{"formula": "In_i in a-SiCN:H ([H] = 21 at.%)", "case": "Fermi level at mid-gap", "xc": "DFT-r2SCAN", "remark": "not checked against measurements; the glass is a bond-switching model; the cell was lower at charge 0, which isn't counted; the guest binds to a flaw of the glass in some cells", "most stable charge state [e]": 1}
{"formula": "monoclinic hafnium oxide", "sg": "P2₁/c, monoclinic", "case": "Cuᵢ–Lu_Hf pair, charge +1, spin 1/2, about C1 symmetry", "xc": "r²SCAN on HSE06 geometries", "net spin on all the Cu atoms [electrons]": 0.56, "net spin on all the Hf atoms [electrons]": -0.01, "net spin on all the Lu atoms [electrons]": 0.00, "net spin on all the O atoms [electrons]": 0.45}
{"formula": "amorphous In-Ga-Zn oxide (In:Ga:Zn = 2:1:2)", "case": "O atom (bonded to 1 In and 2 Ga at 1.83 to 2.09 Å), defect-free, quenched sample 5", "xc": "LAK on r²SCAN geometries", "remark": "such values missed their lab check; a learned potential made the glass", "quadrupole coupling C_Q of ¹⁷O [MHz]": 5.16}
{"formula": "acidic Si-O hydrolysis of Si(OH)₃-OAl(OH)₂(H₂O) (Al silicate cluster) with H₃O⁺(aq)", "case": "3 further explicit waters, etchant at 1 mol/L, associative path", "xc": "r²SCAN-D4/SMD//B3LYP-D4", "remark": "this method missed its lab check; the metal has fewer neighbors than in many solids, so may react far more easily than its film; the metal may hold too few waters; forms with a further bridge, which can be much lower, were left out", "Gibbs energy barrier at 25 °C (largest rise from the reactants or any minimum reached first) [kJ/mol]": 65.2, "log10 of the Eyring rate per bond in s⁻¹ (25 °C, 1 mol/L of etchant)": 1.4}
{"formula": "bond cleavage in NiCl₂* yielding NiCl* and Cl* on the Al/Ni-terminated (110) facet of NiAl decorated with Ni adatoms at 22.4 nm⁻²", "case": "0.94 nm² cell", "xc": "harmonic transition-state theory on rev-vdW-DF2", "remark": "this method missed its lab check on clean surfaces' barriers; the saddle has no imaginary mode on a rigid slab; the surface itself rearranges; the program warned about an electronic state; the layer rearranges into a higher form than its reference, and a lower one may exist; the saddle is mainly another motion than the bond's breaking", "log10 of the reaction probability per collision from the gas (300 °C)": 0.0}
{"formula": "H₂O(ads) → OH(ads) + H(ads) on RhSi(011) (MnP structure, b < a < c), Si termination, Si precoverage 12.6 nm⁻²", "case": "1.58 nm² cell", "xc": "harmonic transition-state theory on optB88-vdW//rev-vdW-DF2", "remark": "the same calculation in rev-vdW-DF2 missed its lab check on clean surfaces' barriers; the surface itself rearranges; the layer rearranges into a higher form than its reference, and a lower one may exist; the search may have missed a lower arrangement of the layer", "log10 of the forward rate constant in s⁻¹ (200 °C)": 12.3, "log10 of the forward rate constant in s⁻¹ (300 °C)": 12.4, "log10 of the forward rate constant in s⁻¹ (400 °C)": 12.5, "log10 of the backward rate constant in s⁻¹ (300 °C, per site at unit coverages)": 1.8, "log10 of the reaction probability per collision from the gas (300 °C)": -0.3}
{"formula": "the reaction Ru(CH2CHCH2)2(cod)* → Ru(CH2CHCH2)(CH2CCH2)(cod)* + H* on Ru(0001) precovered with 7.5 O per nm²", "case": "1.59 nm² cell, cod: 1,5-cyclooctadiene", "xc": "optB88-vdW//rev-vdW-DF2", "remark": "the same calculation in rev-vdW-DF2 missed its lab check on clean surfaces' barriers; any barrier to entering the layer is left out", "energy of the transition state relative to the gas-phase reactant [eV]": -0.54}
{"formula": "amorphous In-Ga-Zn-O (In:Ga:Zn = 2:1:1)", "case": "In atom (with a share of the trapped electrons; neighbours O at 2.19, 2.22, 2.23 and 2.27 Å; H at 2.06 Å; nearest metal In at 2.79 Å; 1.83 Å from the defect) at an O vacancy holding one H (charge -1; as H on metal; the missing O was bonded to 3 In and 1 Zn; nearest metals In at 1.8 Å, In at 2.1 Å, Zn at 2.2 Å, In at 2.3 Å and Ga at 3.2 Å)", "xc": "LAK on r²SCAN geometries", "remark": "such values missed their lab check, which had only other elements; a learned potential made the glass; it may ionize in a larger cell; metals trap two of the electrons, and in HSE06 such forms are almost never as stable as charge +1", "quadrupole coupling C_Q of ¹¹⁵In [MHz]": -284, "field-gradient asymmetry η": 0.40}
{"formula": "vapour-phase ligand metathesis Cu[MeC(NiPr)2] + Al(C₂H₅)₃ → Cu(C₂H₅) + Al[MeC(NiPr)2](C₂H₅)₂", "case": "iPr-amd: N,N'-diisopropylacetamidinate", "xc": "collision theory for hard spheres 5 Å across", "remark": "not checked against measurements; no saddle was found, and the real rate may be far lower", "log10 of an upper bound on the rate constant in cm³ molecule⁻¹ s⁻¹ (100 °C, high-pressure limit)": -9.6, "log10 of an upper bound on the rate constant in cm³ molecule⁻¹ s⁻¹ (200 °C, high-pressure limit)": -9.5, "log10 of an upper bound on the rate constant in cm³ molecule⁻¹ s⁻¹ (300 °C, high-pressure limit)": -9.5, "log10 of an upper bound on the rate constant in cm³ molecule⁻¹ s⁻¹ (400 °C, high-pressure limit)": -9.5}
{"formula": "a-GaZnO (Ga:Zn = 1:1)", "case": "O atom (of a hydroxyl; neighbours Ga at 1.87 Å (which has 4 O), Zn at 2.00 Å (4 O); H at 0.966 Å; 0.97 Å from the defect) at interstitial H (charge +1; as a hydroxyl; nearest metals Ga at 2.4 Å, Zn at 2.6 Å, Ga at 3.2 Å, Zn at 3.4 Å and Zn at 3.6 Å)", "xc": "r²SCAN ΔSCF", "remark": "a learned potential made the glass; includes a lasting rearrangement of the glass; without the cell's charged background, about 0.2 eV higher per unit of positive charge", "core-level O 1s binding-energy shift (relative to its element's mean in the defect-free film) [eV]": 1.58}
{"formula": "clean (10-10) facet of AlN", "case": "ordered monolayer of the thiol C6H5F9S (R-SH → RS* + H*, R = 1H,1H,2H,2H-perfluorohexyl, H* on a surface anion), 3.24 molecules per nm², 1 per cell", "xc": "rev-vdW-DF2", "remark": "this kind of calculation missed its lab check; such changes were mostly too negative", "change in work function on coating (the step in the vacuum level, with no band bending) [eV]": 0.62}
{"formula": "interstitial H near the interface of amorphous Al2O3 on β-Ga2O3(-201)", "case": "4.2 Å into the amorphous Al2O3 from interface 2, bonded to 1 O at charge +1, bonded to 2 Al at charge -1", "xc": "DFT-HSE06", "remark": "one site in one model; shallow levels aren't counted", "stable charge across the gap of β-Ga2O3 [e]": 1}
{"formula": "gas-phase dissociative electron attachment e⁻ + La(SiMe3)Cl2 → LaCl2⁻ + SiMe3", "xc": "r²SCAN-D4//ωB97X-D3(BJ)", "remark": "not checked against measurements", "thermochemical threshold energy at 0 K [eV]": 0.94}
{"formula": "BAs (boron arsenide)", "sg": "F-43m, cubic", "case": "under a constant hydrostatic pressure of 8 GPa, in tension along [100], other stresses relaxed, stress and strain counted from the hydrostatic state", "xc": "DFT-r2SCAN", "lowest phonon frequency (over a small supercell's wavevectors without the translations, negative if imaginary, at 27.5% tensile strain) [THz]": 3.59}
{"formula": "wurtzite gallium nitride", "case": "Vac_Ga–Si_Ga pair, net spin 2 μB at charge 0 and 1 μB at charge -1", "xc": "DD-r²SCAN", "remark": "the spin is unsure; from an extrapolated curve; such barriers missed their lab check, and real ones can be far lower", "classical capture barrier from the configuration-coordinate curves (electron capture at charge 0) [eV]": 0.70}
{"formula": "MoS₂ monolayer in which one upper S atom in 16 is vacant", "case": "etch step Br2(g) → Br (held as an anion, near the surface but with no covalent bond to it) + Br (on 3 Mo) (Br2 breaking its Br-Br bond), 1.40 nm² cell", "xc": "HSE06-D3(BJ)//r²SCAN+rVV10", "remark": "its k-points omit Γ, so the gap may be too wide; the molecule's bond ends only stretched, and its full parting wasn't followed", "calculated gap of the thin slab with its surface states (with the products adsorbed) [eV]": 1.56}